Computed values

compound, case, functional, remark, result
the aqueous cleavage of the Si-Ge bond of SiHF2-GeH3 (a cluster model of SiGe) by F⁻, "3 further explicit waters, etchant at 1 mol/L, an alternative to the lowest path found, associative path", ωB97M-V/C-PCM//B3LYP-D4, "this method missed its lab check; rough, as a constrained structure stands in for a saddle; ωB97M-V's barriers for Ge and SiGe are far above those from measured etch rates", "ΔG‡(25 °C, largest rise from reactants or any earlier minimum) 43.0 kJ/mol"
aqueous cleavage of the Si-N bond of SiCl(OH)2-NHSiH3 (a cluster model of nitride with leftover Cl) by OH⁻, "explicit solvation by 3 further H2O, 1 mol dm⁻³ etchant, by an associative mechanism", ωB97M-V/C-PCM//B3LYP-D4, this method missed its lab check; a lower path may exist; ωB97M-V's Si-N barriers are far below those from measured etch rates, "ΔG‡(25 °C, largest rise from reactants or any earlier minimum) 77.5 kJ/mol; per-bond log10 TST rate (rate in s⁻¹) for 1 M etchant at T = 25 °C -0.8"
the aqueous oxidation of the Ge-Ge bond of Ge(GeH3)(SiH3)(OH)-GeH3 (a cluster model of SiGe) by HO2⁻, "3 further explicit waters, etchant at 1 mol/L, one-step oxidation", ωB97M-V/C-PCM//B3LYP-D4, this method missed its lab check; ωB97M-V's barriers for Ge and SiGe are far above those from measured etch rates, "ΔG‡(25 °C, largest rise from reactants or any earlier minimum) 70.0 kJ/mol; per-bond log10 TST rate (rate in s⁻¹) for 1 M etchant at T = 25 °C 0.5"
the aqueous cleavage of the Si-N bond of Si(OH)2-NH in the ring Si(OH)2NH(SiH2NH)2 (a cluster model of silicon nitride) by acid hydrolysis with H3O⁺, "3 further explicit waters, etchant at 1 mol/L, associative path", ωB97M-V/C-PCM//B3LYP-D4, this method missed its lab check; ωB97M-V's Si-N barriers are far below those from measured etch rates, "ΔG‡(25 °C, largest rise from reactants or any earlier minimum) 44.4 kJ/mol; per-bond log10 TST rate (rate in s⁻¹) for 1 M etchant at T = 25 °C 5.0"
"H3PO4-assisted Si(OH)3-NHSi(OH)3 + H2O reaction (aqueous Si–N cleavage, silicon nitride cluster model)", "explicit solvation by 3 further H2O, 1 mol dm⁻³ etchant, by an associative mechanism", PBE0-D3(BJ)/SMD//B3LYP-D4, this method missed its lab check; ωB97M-V's Si-N barriers are far below those from measured etch rates, "ΔG‡(25 °C, largest rise from reactants or any earlier minimum) 43.2 kJ/mol; per-bond log10 TST rate (rate in s⁻¹) for 1 M etchant at T = 25 °C 5.2"
Hf–O bond cleavage in Hf(OH)3-OHf(OH)3 (HfO2 cluster model) by two HF molecules in aqueous solution, "alternative to the lowest reaction path found, bond from metal to entering group formed first, 3 extra explicit waters, c(etchant) = 1 mol/L, etchant fragments already together", r2SCAN-D4/SMD//B3LYP-D4, "this method missed its lab check; the metal has fewer neighbors than in many solids, so may react far more easily than its film; the metal may hold too few waters; ωB97M-V's barriers on metals are below measured ones; forms with a further bridge, which can be much lower, were left out", "ΔG‡(25 °C, largest rise from reactants or any earlier minimum) 61.6 kJ/mol"
aqueous reaction of water with the SiO2 model cluster SiF3-OSiH3 that breaks the Si–O bond, "associative mechanism in pure water, 3 extra explicit H2O, alternative to the lowest-energy path found", r2SCAN-D4/SMD//B3LYP-D4, this method missed its lab check, "ΔG‡(25 °C, largest rise from reactants or any earlier minimum) 30.5 kJ/mol"
Si-O bond breaking by HF(aq) in SiO2 modeled as a Si(OH)3-OSi(OH)F2 cluster, "explicit solvation by 3 further H2O, 1 mol dm⁻³ etchant, by an associative mechanism", PBE0-D3(BJ)/SMD//B3LYP-D4, this method missed its lab check, "ΔG‡(25 °C, largest rise from reactants or any earlier minimum) 37.0 kJ/mol; per-bond log10 TST rate (rate in s⁻¹) for 1 M etchant at T = 25 °C 6.3"
Si–N bond-breaking reaction between HF2⁻ and a cluster mimicking silicon nitride (Si(OH)2F-NHSiH3) under aqueous conditions, "explicit solvation by 3 further H2O, 1 mol dm⁻³ etchant, by an associative mechanism", DLPNO-CCSD(T)/CBS//B3LYP-D4 plus ωB97M-V/SMD solvation, this method missed its lab check; ωB97M-V's Si-N barriers are far below those from measured etch rates, "ΔG‡(25 °C, largest rise from reactants or any earlier minimum) 47.3 kJ/mol; per-bond log10 TST rate (rate in s⁻¹) for 1 M etchant at T = 25 °C 4.5"
Si–N bond cleavage in the silicon oxynitride cluster model Si(OSiH3)3-NHSiH3 by HF together with H3O⁺ in aqueous solution, "3 extra explicit H2O, [preassociated etchant] = 1 M, associative mechanism", LC-ωPBE-D3(BJ)/SMD//B3LYP-D4, this method missed its lab check; ωB97M-V's Si-N barriers are far below those from measured etch rates, "ΔG‡(25 °C, largest rise from reactants or any earlier minimum) 36.7 kJ/mol; decadic logarithm of the Eyring–Polanyi rate per bond in s⁻¹ at 25 °C with the pre-formed etchant complex at 1 mol dm⁻³ 6.4"
Si–N bond cleavage in the silicon oxynitride cluster model Si(NHSiH3)(OSiH3)(OH)-NHSiH3 by HF together with H3O⁺ in aqueous solution, "with 3 extra waters treated explicitly, 1 mol L⁻¹ preassembled etchant, via an associative path other than the lowest path identified", PBE0-D3(BJ)/SMD//B3LYP-D4, "this method missed its lab check; rough, as a constrained structure stands in for a saddle; ωB97M-V's Si-N barriers are far below those from measured etch rates", "ΔG‡(25 °C, largest rise from reactants or any earlier minimum) 37.3 kJ/mol"
"aqueous oxidation of the Si-H bond of SiH-H on an edge of a ten-atom cage cut from silicon and capped with H, as on a (100) face (a cluster model of silicon) by H2O2", "microsolvated by 3 additional waters, etchant at 1 mol L⁻¹, alternative to the lowest-energy path found, oxidation in a single step", ωB97M-V/C-PCM//B3LYP-D4, "this method missed its lab check; probably too high, as this functional overestimates saddles with a long O-O bond", "ΔG‡(25 °C, largest rise from reactants or any earlier minimum) 181.1 kJ/mol"
aqueous cleavage of the Si-N bond of Si(OH)3-NH2 (a cluster model of silicon nitride) by water (helped by NH4⁺), "explicit solvation by 3 further H2O, 1 mol dm⁻³ etchant, by an associative mechanism", ωB97M-V/SMD//B3LYP-D4, this method missed its lab check; ωB97M-V's Si-N barriers are far below those from measured etch rates, "ΔG‡(25 °C, largest rise from reactants or any earlier minimum) 37.7 kJ/mol; per-bond log10 TST rate (rate in s⁻¹) for 1 M etchant at T = 25 °C 6.2; Eyring log(k2/M⁻¹ s⁻¹) per bond at 25 °C and infinite dilution 6.2"
"aqueous Sn(OH)3-OSn(OH)3 + F⁻ reaction (Sn–O cleavage, SnO2 cluster model)", "1 further explicit water, etchant at 1 mol/L, a path on which the metal first binds the new group", LC-ωPBE-D3(BJ)/SMD//B3LYP-D4, "this method missed its lab check; the metal has fewer neighbors than in many solids, so may react far more easily than its film; the metal may hold too few waters; with so few waters the separated reactants lie too high, so the etchant seems too reactive; ωB97M-V's barriers on metals are below measured ones; forms with a further bridge, which can be much lower, were left out", "ΔG‡(25 °C, largest rise from reactants or any earlier minimum) 70.0 kJ/mol; per-bond log10 TST rate (rate in s⁻¹) for 1 M etchant at T = 25 °C 0.5"
the aqueous cleavage of the Si-N bond of SiF3-N(SiH3)2 (a cluster model of silicon nitride) by HF2⁻, "3 further explicit waters, etchant at 1 mol/L, associative path", LC-ωPBE-D3(BJ)/SMD//B3LYP-D4, this method missed its lab check; ωB97M-V's Si-N barriers are far below those from measured etch rates, "ΔG‡(25 °C, largest rise from reactants or any earlier minimum) 33.4 kJ/mol; per-bond log10 TST rate (rate in s⁻¹) for 1 M etchant at T = 25 °C 6.9"
aqueous cleavage of the Si-O bond of SiF3-OSi(CH3)3 (a cluster model of a silylated oxide or low-k film) by H3PO4, "explicit solvation by 3 further H2O, 1 mol dm⁻³ etchant, by an associative mechanism", r2SCAN-D4/SMD//B3LYP-D4, this method missed its lab check, "ΔG‡(25 °C, largest rise from reactants or any earlier minimum) 49.7 kJ/mol; per-bond log10 TST rate (rate in s⁻¹) for 1 M etchant at T = 25 °C 4.1"